Computed values

- third transition state in the aqueous cleavage of the Sn-O bond of Sn(OH)3-OZn(OH)(H2O)2 (a cluster model of an oxide of In, Ga, Zn or Sn, such as IGZO or ITO) by H2O2 (keeping its O-O bond), 3 further explicit waters, etchant at 1 mol/L, a path on which the metal first binds the new group; at this point: Sn-O breaks: ωB97M-V/SMD//B3LYP-D4 Wiberg bond index of the Sn–O bond to the leaving group 0.03, central Sn atomic charge (IAO) 1.95 e, leaving O atom charge (IAO) -0.86 e
- second reaction intermediate of Sn-O bond breaking in the wet etching of SnO2 by aqueous HF2⁻ (cluster model Sn(OH)3-OSn(OH)3), 3 further explicit waters, etchant at 1 mol/L, a path on which the metal first binds the new group; at this point: with the bond whole and a new group other than water on the metal: ωB97M-V/SMD//B3LYP-D4 Wiberg bond index of the Sn–O bond to the leaving group 0.44, central Sn atomic charge (IAO) 2.02 e, leaving O atom charge (IAO) -0.87 e
- third transition state in the aqueous cleavage of the Sn-O bond of Sn(CH3)(OH)2-OSn(OH)2CH3 (a cluster model of a tin-oxo resist) by H2O2 (keeping its O-O bond), 3 further explicit waters, etchant at 1 mol/L, a path on which the metal first binds the new group; at this point: Sn-O breaks: ωB97M-V/SMD//B3LYP-D4 Wiberg bond index of the Sn–O bond to the leaving group 0.04, central Sn atomic charge (IAO) 1.87 e, leaving O atom charge (IAO) -0.93 e
- first transition state in the aqueous cleavage of the Sn-O bond of Sn(CH3)(OH)2-OSn(OH)2CH3 (a cluster model of a tin-oxo resist) by HF, 3 further explicit waters, etchant at 1 mol/L, a path on which the metal first binds the new group; at this point: Sn-F forms: ωB97M-V/SMD//B3LYP-D4 Wiberg bond index of the Sn–O bond to the leaving group 0.65, central Sn atomic charge (IAO) 1.86 e, leaving O atom charge (IAO) -1.01 e, bond order (Wiberg) of the nascent Sn–F bond 0.05
- the first transition state in the aqueous cleavage of the Sn-O bond of Sn(OH)3-OZn(OH)(H2O)2 (a cluster model of an oxide of In, Ga, Zn or Sn, such as IGZO or ITO) by HF, 3 further explicit waters, etchant at 1 mol/L, a path on which the metal first binds the new group; at this point: Sn-F forms: ωB97M-V/SMD//B3LYP-D4 Wiberg bond index of the Sn–O bond to the leaving group 0.47, central Sn atomic charge (IAO) 1.95 e, leaving O atom charge (IAO) -0.99 e, bond order (Wiberg) of the nascent Sn–F bond 0.07
- third transition state in the aqueous cleavage of the Sn-O bond of Sn(OH)3-OSn(OH)2CH3 (a cluster model of a tin-oxo resist) by HF with H3O⁺, 3 further explicit waters, etchant at 1 mol/L, its parts already together, a path on which the metal first binds the new group; at this point: Sn-O breaks: ωB97M-V/SMD//B3LYP-D4 Wiberg bond index of the Sn–O bond to the leaving group 0.05, central Sn atomic charge (IAO) 2.02 e, leaving O atom charge (IAO) -0.91 e
- the intermediate in the aqueous cleavage of the Sn-O bond of Sn(OH)3-OGa(OH)2(H2O) (a cluster model of an oxide of In, Ga, Zn or Sn, such as IGZO or ITO) by F⁻, 3 further explicit waters, etchant at 1 mol/L, a path on which the metal first binds the new group; at this point: with the bond whole and a new group other than water on the metal: ωB97M-V/SMD//B3LYP-D4 Wiberg bond index of the Sn–O bond to the leaving group 0.37, central Sn atomic charge (IAO) 1.99 e, leaving O atom charge (IAO) -0.85 e, new-bond Sn–F Wiberg index 0.45
- first intermediate in the aqueous cleavage of the Sn-O bond of Sn(OH)3-OZn(OH)(H2O)2 (a cluster model of an oxide of In, Ga, Zn or Sn, such as IGZO or ITO) by H3PO4, 3 further explicit waters, etchant at 1 mol/L, a path on which the metal first binds the new group; at this point: with the bond whole and a new group other than water on the metal: ωB97M-V/SMD//B3LYP-D4 Wiberg bond index of the Sn–O bond to the leaving group 0.45, central Sn atomic charge (IAO) 1.94 e, leaving O atom charge (IAO) -0.99 e
- first transition state for cleavage of the Sn–O bond in the SnO2 cluster model Sn(OH)3-OSn(OH)3 by HF2⁻ in aqueous solution, 3 further explicit waters, etchant at 1 mol/L, a path on which the metal first binds the new group; at this point: Sn-F forms and H transfer: ωB97M-V/SMD//B3LYP-D4 Wiberg bond index of the Sn–O bond to the leaving group 0.46, central Sn atomic charge (IAO) 1.97 e, leaving O atom charge (IAO) -0.87 e, bond order (Wiberg) of the nascent Sn–F bond 0.04
- second transition state in the aqueous cleavage of the Sn-O bond of Sn(OH)3-OSn(OH)3 (a cluster model of SnO2) by acetic acid, 3 further explicit waters, etchant at 1 mol/L, a path on which the metal first binds the new group; at this point: Sn-O forms and Sn-O breaks: ωB97M-V/SMD//B3LYP-D4 Wiberg bond index of the Sn–O bond to the leaving group 0.10, central Sn atomic charge (IAO) 1.93 e, leaving O atom charge (IAO) -0.91 e, bond order (Wiberg) of the nascent Sn–O bond 0.31
- second intermediate in the aqueous cleavage of the Sn-O bond of Sn(CH3)(OH)2-OSn(OH)2CH3 (a cluster model of a tin-oxo resist) by NH3, 3 further explicit waters, etchant at 1 mol/L, a path on which the metal first binds the new group; at this point: with the bond whole and a new group other than water on the metal: ωB97M-V/SMD//B3LYP-D4 Wiberg bond index of the Sn–O bond to the leaving group 0.43, central Sn atomic charge (IAO) 1.83 e, leaving O atom charge (IAO) -0.88 e, new-bond Sn–N Wiberg index 0.37
- intermediate in the aqueous cleavage of the Sn-O bond of Sn(OH)3-OZn(OH)(H2O)2 (a cluster model of an oxide of In, Ga, Zn or Sn, such as IGZO or ITO) by HCl, 3 further explicit waters, etchant at 1 mol/L, its parts already together, a path on which the metal first binds the new group; at this point: with the bond whole and a new group other than water on the metal: ωB97M-V/SMD//B3LYP-D4 Wiberg bond index of the Sn–O bond to the leaving group 0.43, central Sn atomic charge (IAO) 1.82 e, leaving O atom charge (IAO) -0.99 e, new-bond Sn–Cl Wiberg index 0.55
- the first transition state in the aqueous cleavage of the Sn-O bond of Sn(OH)3-OZn(OH)(H2O)2 (a cluster model of an oxide of In, Ga, Zn or Sn, such as IGZO or ITO) by HF2⁻, 3 further explicit waters, etchant at 1 mol/L, a path on which the metal first binds the new group; at this point: Sn-F forms: ωB97M-V/SMD//B3LYP-D4 Wiberg bond index of the Sn–O bond to the leaving group 0.45, central Sn atomic charge (IAO) 1.94 e, leaving O atom charge (IAO) -1.01 e, bond order (Wiberg) of the nascent Sn–F bond 0.08
- third transition state in the aqueous cleavage of the Sn-O bond of Sn(OH)2F-OSn(OH)3 (a cluster model of SnO2) by HF with H3O⁺, 3 further explicit waters, etchant at 1 mol/L, its parts already together, a path on which the metal first binds the new group; at this point: Sn-O breaks: ωB97M-V/SMD//B3LYP-D4 Wiberg bond index of the Sn–O bond to the leaving group 0.06, central Sn atomic charge (IAO) 2.06 e, leaving O atom charge (IAO) -0.71 e
- first activated complex in the rupture of the Sn-O bond of the SnO2 model cluster Sn(OH)3-OSn(OH)3 by the F⁻ anion in aqueous medium, 2 further explicit waters, etchant at 1 mol/L, a path on which the metal first binds the new group; at this point: Sn-F forms and H transfer: ωB97M-V/SMD//B3LYP-D4 Wiberg bond index of the Sn–O bond to the leaving group 0.39, central Sn atomic charge (IAO) 1.96 e, leaving O atom charge (IAO) -0.86 e, bond order (Wiberg) of the nascent Sn–F bond 0.04
- second transition state in the aqueous cleavage of the Sn-O bond of Sn(OH)3-OSn(OH)2CH3 (a cluster model of a tin-oxo resist) by H2O2 (keeping its O-O bond), 3 further explicit waters, etchant at 1 mol/L, a path on which the metal first binds the new group; at this point: 2 H transfers: ωB97M-V/SMD//B3LYP-D4 Wiberg bond index of the Sn–O bond to the leaving group 0.32, central Sn atomic charge (IAO) 1.92 e, leaving O atom charge (IAO) -0.84 e
- first transition state in the aqueous cleavage of the Sn-O bond of Sn(OH)3-OSn(OH)3 (a cluster model of SnO2) by two HF, 3 further explicit waters, etchant at 1 mol/L, its parts already together, a path on which the metal first binds the new group; at this point: Sn-F forms and H transfer: ωB97M-V/SMD//B3LYP-D4 Wiberg bond index of the Sn–O bond to the leaving group 0.37, central Sn atomic charge (IAO) 1.98 e, leaving O atom charge (IAO) -0.85 e, bond order (Wiberg) of the nascent Sn–F bond 0.04
- first intermediate in the aqueous cleavage of the Sn-O bond of Sn(OH)3-OSi(OH)3 (a cluster model of a silicate of Sn) by HF with H3O⁺, 3 further explicit waters, etchant at 1 mol/L, its parts already together, a path on which the metal first binds the new group; at this point: with the bond whole and a new group other than water on the metal: ωB97M-V/SMD//B3LYP-D4 Wiberg bond index of the Sn–O bond to the leaving group 0.57, central Sn atomic charge (IAO) 2.04 e, leaving O atom charge (IAO) -1.04 e, new-bond Sn–F Wiberg index 0.45
- fourth transition state in the aqueous cleavage of the Sn-O bond of Sn(CH3)(OH)2-OSn(OH)2CH3 (a cluster model of a tin-oxo resist) by two HF, 3 further explicit waters, etchant at 1 mol/L, its parts already together, a path on which the metal first binds the new group; at this point: 3 H transfers: ωB97M-V/SMD//B3LYP-D4 Wiberg bond index of the Sn–O bond to the leaving group 0.60, central Sn atomic charge (IAO) 1.88 e, leaving O atom charge (IAO) -0.98 e
- first intermediate in the aqueous cleavage of the Sn-O bond of Sn(CH3)(OH)2-OSn(OH)2CH3 (a cluster model of a tin-oxo resist) by HO2⁻ (keeping its O-O bond), 3 further explicit waters, etchant at 1 mol/L, a path on which the metal first binds the new group; at this point: with the bond whole and a new group other than water on the metal: ωB97M-V/SMD//B3LYP-D4 Wiberg bond index of the Sn–O bond to the leaving group 0.66, central Sn atomic charge (IAO) 1.83 e, leaving O atom charge (IAO) -1.01 e
- first transition state in the aqueous cleavage of the Sn-O bond of Sn(OH)3-OZn(OH)(H2O)2 (a cluster model of an oxide of In, Ga, Zn or Sn, such as IGZO or ITO) by H2O2 (keeping its O-O bond), 3 further explicit waters, etchant at 1 mol/L, a path on which the metal first binds the new group; at this point: Sn-O forms and H transfer: ωB97M-V/SMD//B3LYP-D4 Wiberg bond index of the Sn–O bond to the leaving group 0.50, central Sn atomic charge (IAO) 1.95 e, leaving O atom charge (IAO) -0.97 e, bond order (Wiberg) of the nascent Sn–O bond 0.05
- third transition state in the aqueous cleavage of the Sn-O bond of Sn(OH)3-OSn(OH)3 (a cluster model of SnO2) by F⁻, 4 further explicit waters, etchant at 1 mol/L, a path on which the metal first binds the new group; at this point: Sn-O breaks: ωB97M-V/SMD//B3LYP-D4 Wiberg bond index of the Sn–O bond to the leaving group 0.03, central Sn atomic charge (IAO) 1.99 e, leaving O atom charge (IAO) -0.92 e
- transition state in the aqueous cleavage of the Sn-O bond of Sn(OH)3-OSn(OH)3 (a cluster model of SnO2) by water, no further explicit waters, etchant at 1 mol/L, hydrolysis; at this point: Sn-O breaks: ωB97M-V/SMD//B3LYP-D4 Wiberg bond index of the Sn–O bond to the leaving group 0.06, central Sn atomic charge (IAO) 2.01 e, leaving O atom charge (IAO) -0.89 e
- first intermediate in the aqueous cleavage of the Sn-O bond of Sn(OH)3-OSn(OH)3 (a cluster model of SnO2) by two HF, 3 further explicit waters, etchant at 1 mol/L, its parts already together, a path on which the metal first binds the new group; at this point: with the bond whole and a new group other than water on the metal: ωB97M-V/SMD//B3LYP-D4 Wiberg bond index of the Sn–O bond to the leaving group 0.42, central Sn atomic charge (IAO) 2.02 e, leaving O atom charge (IAO) -0.85 e, new-bond Sn–F Wiberg index 0.48